First-principles data

Formula	Symmetry	Functional	Bulk modulus B0 [GPa]
Zn3PCl3	Pm, #6	HSE06	29
TaNbWC2	P2/m	PET-MAD-S 1.6 (machine-learned potential)	264